First-principles data

Crystal  Space group  Functional  Result
K2Hg3Sn2S8  Aea2  r²SCAN+rVV10  per-atom electron population of the occupied K(3p) states 6.0; DOS-weighted average of E − E_VBM over occupied K 3p states -12.94 eV; per-atom electron population of the occupied Hg(5d) states 9.9; DOS-weighted average of E − E_VBM over occupied Hg 5d states -6.54 eV; per-atom electron population of the occupied Sn(5s) states 1.2; DOS-weighted average of E − E_VBM over occupied Sn 5s states -8.53 eV
AgSnAsTe3  P21/m  r²SCAN+rVV10  per-atom electron population of the occupied Ag(4d) states 9.9; DOS-weighted average of E − E_VBM over occupied Ag 4d states -4.39 eV; per-atom electron population of the occupied Sn(5s) states 1.9; DOS-weighted average of E − E_VBM over occupied Sn 5s states -6.17 eV; per-atom electron population of the occupied Sn(5p) states 2.0; DOS-weighted average of E − E_VBM over occupied Sn 5p states -3.54 eV
C₁₂H₁₆Cl₄N₂O₆Pt  P-1  r²SCAN+rVV10  per-atom electron population of the occupied N(2p) states 2.9; DOS-weighted average of E − E_VBM over occupied N 2p states -7.09 eV; per-atom electron population of the occupied H(1s) states 0.5; DOS-weighted average of E − E_VBM over occupied H 1s states -7.30 eV; per-atom electron population of the occupied Pt(5d) states 8.6; DOS-weighted average of E − E_VBM over occupied Pt 5d states -1.50 eV
Y-In compound Y₁₃In₂  P-1  DFT (r2SCAN)  per-atom electron population of the occupied Y(4d) states 2.0; centroid of the occupied Y 4d PDOS (EF = 0) -1.02 eV; per-atom electron population of the occupied In(5s) states 1.2; centroid of the occupied In 5s PDOS (EF = 0) -5.73 eV; per-atom electron population of the occupied In(5p) states 2.6; centroid of the occupied In 5p PDOS (EF = 0) -1.73 eV
Ba2Pd4AuGe3  P-4m2  DFT (r2SCAN)  per-atom electron population of the occupied Ge(4s) states 1.6; centroid of the occupied Ge 4s PDOS (EF = 0) -8.54 eV; per-atom electron population of the occupied Ge(4p) states 3.0; centroid of the occupied Ge 4p PDOS (EF = 0) -2.85 eV
MgMn₂B₂O₆  R-3  r²SCAN+U  per-atom electron population of the occupied Mn(3d) states 5.2; DOS-weighted average of E − E_VBM over occupied Mn 3d states -2.35 eV; per-atom electron population of the occupied B(2p) states 1.0; DOS-weighted average of E − E_VBM over occupied B 2p states -5.52 eV; per-atom electron population of the occupied O(2p) states 5.1; DOS-weighted average of E − E_VBM over occupied O 2p states -3.86 eV
CoNb2O6  P42/mnm  r²SCAN+U  per-atom electron population of the occupied Co(3d) states 7.1; DOS-weighted average of E − E_VBM over occupied Co 3d states -2.37 eV; per-atom electron population of the occupied Nb(4d) states 2.4; DOS-weighted average of E − E_VBM over occupied Nb 4d states -4.28 eV; per-atom electron population of the occupied O(2p) states 4.9; DOS-weighted average of E − E_VBM over occupied O 2p states -2.95 eV
HfRu4Al3  Pmmm  DFT (r2SCAN)  per-atom electron population of the occupied Hf(5d) states 2.9; centroid of the occupied Hf 5d PDOS (EF = 0) -2.96 eV; per-atom electron population of the occupied Ru(4d) states 7.5; centroid of the occupied Ru 4d PDOS (EF = 0) -2.15 eV; per-atom electron population of the occupied Al(3p) states 2.0; centroid of the occupied Al 3p PDOS (EF = 0) -3.47 eV
Ca4IrAu  C2/c  DFT (r2SCAN)  per-atom electron population of the occupied Ir(5d) states 8.8; centroid of the occupied Ir 5d PDOS (EF = 0) -2.07 eV; per-atom electron population of the occupied Au(5d) states 9.9; centroid of the occupied Au 5d PDOS (EF = 0) -4.77 eV
lanthanum cobalt gallium germanide La₂Co₄GaGe₃  P-4m2  DFT (r2SCAN)  per-atom electron population of the occupied Ga(4s) states 1.2; centroid of the occupied Ga 4s PDOS (EF = 0) -6.41 eV; per-atom electron population of the occupied Ga(4p) states 2.2; centroid of the occupied Ga 4p PDOS (EF = 0) -3.25 eV; per-atom electron population of the occupied Ge(4s) states 1.4; centroid of the occupied Ge 4s PDOS (EF = 0) -8.90 eV
CuAg₂AsSe₄  I-4  r²SCAN+rVV10  per-atom electron population of the occupied As(4p) states 2.8; per-atom electron population of the occupied Se(4p) states 4.6; centroid of the occupied Se 4p PDOS (EF = 0) -3.52 eV
Sc₅CSe₂  Pbam  DFT (r2SCAN)  per-atom electron population of the occupied Sc(3d) states 1.9; centroid of the occupied Sc 3d PDOS (EF = 0) -1.92 eV; per-atom electron population of the occupied C(2p) states 3.5; centroid of the occupied C 2p PDOS (EF = 0) -2.71 eV; per-atom electron population of the occupied Se(4p) states 4.7; centroid of the occupied Se 4p PDOS (EF = 0) -5.12 eV
Nb-Co-Ir compound Nb₂Co₃Ir₃  Pm  DFT (r2SCAN)  per-atom electron population of the occupied Nb(4d) states 4.3; centroid of the occupied Nb 4d PDOS (EF = 0) -3.22 eV; per-atom electron population of the occupied Co(3d) states 7.7; centroid of the occupied Co 3d PDOS (EF = 0) -2.33 eV; per-atom electron population of the occupied Ir(5d) states 7.9; centroid of the occupied Ir 5d PDOS (EF = 0) -3.61 eV
potassium magnesium chloride K₂Mg₃Cl₈  C2/m  r²SCAN+rVV10  per-atom electron population of the occupied K(3p) states 6.0; DOS-weighted average of E − E_VBM over occupied K 3p states -11.08 eV; per-atom electron population of the occupied Cl(3p) states 5.8; DOS-weighted average of E − E_VBM over occupied Cl 3p states -1.28 eV
Ba3Yb2O5Te  P4/mmm  DFT (r2SCAN)  per-atom electron population of the occupied O(2p) states 5.1; DOS-weighted average of E − E_VBM over occupied O 2p states -2.68 eV; per-atom electron population of the occupied Te(5s) states 1.8; DOS-weighted average of E − E_VBM over occupied Te 5s states -9.44 eV; per-atom electron population of the occupied Te(5p) states 5.2; DOS-weighted average of E − E_VBM over occupied Te 5p states -1.09 eV
calcium lead bromide CaPb₃Br₈  R-3m  r²SCAN+rVV10  per-atom electron population of the occupied Pb(6s) states 2.0; DOS-weighted average of E − E_VBM over occupied Pb 6s states -6.33 eV; per-atom electron population of the occupied Pb(6p) states 1.4; per-atom electron population of the occupied Br(4p) states 5.5; DOS-weighted average of E − E_VBM over occupied Br 4p states -1.65 eV